Computed values

## amorphous Ga-Zn oxide (Ga:Zn = 1:1), Ga atom (bonded to 4 O; 3.24 Å from the defect) at an O vacancy holding one H (charge +1; as H on metal; the missing O was bonded to 1 Ga and 3 Zn; nearest metals Zn at 1.7 Å, Zn at 1.8 Å, Zn at 2.6 Å, Ga at 3.2 Å and Ga at 3.2 Å)
HSE06 on r2SCAN geometries results
remark: such values missed their lab check; a learned potential made the glass; includes a lasting rearrangement of the glass
⁷¹Ga quadrupolar coupling constant C_Q: 19.6 MHz

## amorphous InGaZnO4 of low density (5.24 g/cm³), O atom (bonded to 1 In, 1 Ga and 1 Zn; 3.19 Å from the defect) at an O vacancy holding one H (charge -1; as H on metal; the missing O was bonded to 1 Ga and 2 Zn; nearest metals Zn at 1.3 Å, Zn at 1.6 Å, Ga at 1.7 Å, In at 3.1 Å and Zn at 3.5 Å)
r2SCAN results
remark: not checked against measurements; a learned potential made the glass; metals trap two of the electrons, and in HSE06 such forms are almost never as stable as charge +1; without the cell's charged background, about 0.2 eV higher per unit of positive charge; with the core hole its sign may differ
initial-state chemical shift of the O 1s binding energy from its mean in the defect-free film: -0.03 eV
initial-state ΔBE(O 1s) vs. the same atom without the defect: 0.03 eV

## In(NMe2)3 adsorbed on α-cristobalite SiO2(101) with 4.9 single silanols per nm², coverage 0.61 per nm², reacted: InC6H20N3 (with H2 from the surface, on O)
r2SCAN+rVV10 results
E_c^nl contribution to E_ads: -0.58 eV

## quartz-type GeO2, point defect P_O
r2SCAN results
shortest P–O bond length, q = +5: 1.55 Å
off-center displacement of P (charge state +5): 1.21 Å
shortest P–O bond length, q = +4: 1.53 Å
off-center displacement of P (charge state +4): 2.14 Å
shortest P–O bond length, q = +3: 1.55 Å
off-center displacement of P (charge state +3): 0.84 Å

## PtAl [P213], free-standing 1.18 nm diameter [111] nanowire, 64 atoms per repeat, as Al32Pt32, 300 K, current along the wire
r2SCAN results
remark: not checked against measurements; the k-mesh may miscount a channel
G_ball: 3.36 G₀
ballistic Landauer conductance per cross-sectional area G/A: 0.237 ×10¹⁵ S/m²
area-normalized ballistic conductance relative to bulk: 1.17
σ/σ_bulk (same constant τ): 0.457

## amorphous In-Ga-Zn oxide (In:Ga:Zn = 2:1:1), Zn atom (neighbours O at 1.84, 1.89 and 1.96 Å; nearest metal Ga at 3.03 Å), defect-free, quenched sample 6
HSE06 ΔSCF on r2SCAN geometries results
remark: not checked against measurements; a learned potential made the glass
ΔE_B(Zn 2p) with respect to the pristine-film Zn average: 0.47 eV

## wurtzite GaN with B on 16.7% of the cation sites, (0001) film at +3% biaxial strain, one quasi-random Ga40B8N48 cell, uniform polarization reversal through the layered hexagonal structure
r2SCAN+rVV10 results
switched charge density along c divided by two (P_s): 134.6 μC/cm2
mean anion displacement relative to the cations: 1.180 Å
average dynamical charge per anion along the switching path: -3.05 e

## an isolated pair of neutral He and Hg atoms, lowest electronic state found, relative to the separate atoms
scalar-relativistic ωB97M-V results
remark: not checked against measurements
pair interaction energy at an interatomic distance of 2.4 Å: 0.272 eV
pair interaction energy at an interatomic distance of 2.6 Å: 0.142 eV
pair interaction energy at an interatomic distance of 2.8 Å: 0.071 eV
pair interaction energy at an interatomic distance of 3 Å: 0.034 eV

## O vacancy holding one H in amorphous In-Ga oxide (In:Ga = 2:1), site-averaged (3 sites) with 1 In + 2 Ga in the surrounding shell
HSE06 results
remark: a learned potential made the glass; not checked against measurements; leaves out levels buried in the valence band; some of its traps are shallow in r2SCAN, and may ionise in a larger cell
filled KS defect level referenced to the conduction-band minimum, charge -1: -0.81 eV

## Si(111) surface with Cl termination, reaction GeH4(g) + Cl* → H* + GeH3Cl(g) (exchange with a surface group; the two bonds swap partners) at a surface Si atom, lateral cell area of 1.15 nm²
RPBE//r2SCAN+rVV10 results
remark: not checked against measurements
binding energy before reaction (negative if bound): 0.07 eV
E_rxn (separated products vs. separated reactants): -0.07 eV
reaction energy to the adsorbed product state, referenced to the separated reactants, before desorption: 0.03 eV
desorption energy of the gaseous product: -0.10 eV

## diamond-cubic Ge [Fd-3m], Ag on Ge's site
HSE06 results
shortest Ag–Ge bond length, q = +1: 2.47 Å
off-center displacement of Ag (charge state +1): 0.07 Å
shortest Ag–Ge bond length, q = 0: 2.45 Å
off-center displacement of Ag (charge state 0): 0.02 Å
shortest Ag–Ge bond length, q = -1: 2.42 Å
off-center displacement of Ag (charge state -1): 0.04 Å

## MgO [Fm-3m], B on Mg's site next to a vacancy of O, in its lowest form at each charge
HSE06 results
remark: an unsure charge correction; not checked against measurements
linear pressure coefficient of ε(+3/+2) − E_VBM: -27 meV/GPa
pressure dependence of the (+3/+2) level depth below E_C, d(E_C − E_T)/dP: 92 meV/GPa

## In2O3 (amorphous), In atom (bonded to 5 O; 2.58 Å from the defect) at interstitial H (charge -1; as H on metal; nearest metals In at 1.9 Å, In at 1.9 Å, In at 2.6 Å, In at 2.6 Å and In at 3.8 Å)
LAK on r2SCAN geometries results
remark: such values missed their lab check, which had only other elements; a learned potential made the glass; usually not the lowest form at this charge
¹¹⁵In quadrupolar coupling constant C_Q: 192 MHz

## GaCl3 adsorbed on hydroxylated wurtzite ZnO(0001), with 5.6 bridging OH per nm², coverage 0.92 per nm², reacted: split into GaCl2 (on O and Zn) and Cl (on Zn), 1 Ga-Cl bond opened
RPBE-D3//r2SCAN+rVV10 results
remark: not checked against measurements; the slab has an unscreened polarization field; counts from the monomer, though the vapour can be largely dimers; other products may be lower
reactive adsorption energy relative to the gas-phase molecule (negative = exothermic): -3.76 eV

## fluorinated α-Al2O3(0001) with 15.3 F/nm², ligand transfer F* + Al(CH3)3 → CH3* + AlF(CH3)2, which hands CH3 to a top Al atom (originally bonded to 3 O and 3 F), A = 1.37 nm² per surface cell
HSE06-D3(BJ)//r2SCAN+rVV10 results
remark: r2SCAN+rVV10 missed its lab check on barriers; a surface atom is also pulled from its site
energy barrier from the adsorbed state: 1.51 eV
TS energy relative to separated reactants: 1.02 eV
reverse activation barrier relative to the adsorbed products: 0.72 eV

## aqueous-phase hydrolysis of the Si-Sn linkage by water in the SiH3-SnH3 cluster representing SiGeSn, adduct-free direct route in pure H₂O, 3 explicit waters in addition to the reactants
B3LYP-D4/C-PCM results
remark: this method missed its lab check
free energy rise between the two structures that determine the ωB97M-V barrier (25 °C): 74.9 kJ mol⁻¹

## one excess Sb atom in hydrogenated a-SiCN at 39 at.% H, for q = 0, averaged over cells with only the lowest-energy site of each counted
PBEsol on r2SCAN geometries results
remark: not checked against measurements; the glass is a bond-switching model; the glass settled further in some cells
solution energy relative to bulk Sb: 1.50 eV
solution energy relative to a free Sb atom: -1.60 eV

## Rh (fcc) sigma-9 (221)[1-10] symmetric tilt boundary containing Ti, one impurity atom per 0.87 nm²
RPBE results
remark: the same calculation in r2SCAN missed its lab check
minimum segregation energy over all sites, relative to a substitutional site in bulk Rh (negative if bound): -0.16 eV

## polar orthorhombic HfO2 (space group Pca2_1) with 12.5% of the cations replaced by La and 6.25% by Mo, zero stress, single Hf26La4Mo2O64 SQS cell, homogeneous polarization switching with polar and spacer layers interchanged
PBEsol results
remark: not checked against measurements
energy barrier for polarization reversal: 22.0 meV per formula unit
relative energy of the reversed state (initial state = 0, dopants not redistributed): 14.7 meV per formula unit
switched charge density along c divided by two (P_s): 43.9 μC/cm2

## gas-phase ZnH⁺ production via e⁻ + ZnH(OH) → ZnH⁺ + OH + 2e⁻
r2SCAN-D4//ωB97X-D3(BJ) results
remark: not checked against measurements
thermodynamic threshold (T = 0 K): 12.35 eV

## bare NiSi(010), in the setting Pnma, whose b is the shortest axis, Co atom (bonded to 4 C, and to 2 Si and 2 Ni of the surface) of intact adsorbed CoCp(CO)2, coverage 0.89 per nm²
r2SCAN+rVV10 results
remark: the thin slab distorts; the surface is metastable, as it has a lower form; partly dissociated, with a bond stretched by over 18%; a bond of the surface opens
z − z(top heavy atom of the adsorbate-free surface): 1.2 Å

## bcc W, C_i migration, path: the lowest for long-range travel
RPBE results
remark: the same calculation in PBEsol missed its lab check
pressure derivative of the migration barrier, dE_m/dP: 1.4 Å3
minimum ∂E_m/∂ε_biax over orientations, (110) plane, tensile strain positive: -76 meV/%
rate of change of the diffusion barrier with equibiaxial tensile strain in the (110) plane, highest value over orientations: 58 meV/%
smallest signed change in migration barrier per unit tensile strain over all orientations, uniaxial stress along [100]: -74 meV/%
maximum strain derivative of the migration barrier over orientations, uniaxial stress along [100] (tensile strain positive): 113 meV/%

## MoSe2 multilayer (N = 4) with the atomic-plane sequence AbA CaC AbA BcB, bottom-up stacking notation, uppercase anions
optB86b-vdW results
remark: not checked against measurements
vertical distance between the adjacent surface atomic planes of layers 1 and 2, counted from the bottom: 3.169 Å
vertical distance between the adjacent surface atomic planes of layers 2 and 3, counted from the bottom: 3.169 Å
vertical distance between the adjacent surface atomic planes of layers 3 and 4, counted from the bottom: 3.167 Å

## single Ru atom on freestanding 1H-NbS2 monolayer with an S divacancy formed by removing the top and bottom S atoms of one column
RPBE on rev-vdW-DF2 geometries results
remark: not checked against measurements; assumes that the spin changes freely
penetration barrier through the sheet from the landing site: 2.11 eV

## reaction [Ga(H2O)6]³⁺ + C2H8N2 ⇌ [Ga(C2H8N2)(H2O)4]³⁺ + 2 H2O in aqueous solution, ligand, in any protonation state: ethylenediamine
DLPNO-CCSD(T)/CBS//B3LYP-D4 plus ωB97M-V/SMD solvation with no outer waters results
remark: the same calculation in ωB97M-V/SMD missed its lab check; the method's mean absolute error on like measurements is 9.5 log units
log10 of the complex formation constant at 25 °C: 19.5

## BaZrO3 in its perovskite form, monodomain epitaxial (111) film, misfit strain -2%, P-1 symmetry, a ≤ b ≤ c in pseudocubic notation, at 0 K and constant strain
LDA results
remark: not checked against measurements
effective dielectric constant perpendicular to the film plane over a ±1 MV/cm field range: 42.5
out-of-plane induced polarization at 1 MV/cm: 3.68 μC/cm2
volumetric energy storage density (ESD) at 1 MV/cm applied across the film thickness: 1.84 J/cm³

## the gas-phase reaction GeMe(NMe2)3 → Ge(NMe2)3 + Me
ωB97M-V//PBE0-D3(BJ) results
DH_298 (bond dissociation enthalpy): 321.5 kJ mol⁻¹
reaction Gibbs free energy at 298 K and 1 bar: 273 kJ mol⁻¹
reaction Gibbs free energy at 500 K and 1 bar: 239 kJ mol⁻¹
reaction Gibbs free energy at 700 K and 1 bar: 206 kJ mol⁻¹

## monoclinic HfO2 [P21/c], P on Hf's site
DD-RSH-CAM results
remark: this method missed its lab check
highest stable defect charge state: 1 e
minimum stable charge q_min: -1 e

## gas-phase dissociative electron attachment e⁻ + AlMeI2 → AlMeI + I⁻
B2GP-PLYP-D3(BJ)//ωB97X-D3(BJ) results
remark: not checked against measurements
thermodynamic threshold (T = 0 K): 0.62 eV

## N2OSi2 [Cmc21], point defect V_N, spin magnetic moments of 1 and 0 μB in charge states 0 and -1, respectively
HSE06 results
remark: the same atoms are lower as another defect
acceptor ionization energy (−/0): 3.58 eV
(−/0) defect level below the bottom of the conduction band: 3.02 eV

## barium gold antimonide BaAu2Sb2 [P21/m], r2SCAN-relaxed structure, b < a < c
r2SCAN + Boltzmann transport with a constant mean free path results
remark: this method missed its lab check; without dispersion, so weakly bound layers or chains may lie too far apart; so anisotropic that a polycrystal's value can lie far from the mean
orientationally averaged weak-field ordinary Hall coefficient at 295 K: 3.42 ×10⁻¹⁰ m³/C

## the gas-phase reaction SiH3(iPr) → SiH4 + propene
transition-state theory on PBE0-D3(BJ) results
remark: not checked against measurements
log10 k∞ (s⁻¹) at 200 °C: -22.4
log10 k∞ (s⁻¹) at 300 °C: -16.2
log10 k∞ (s⁻¹) at 400 °C: -11.9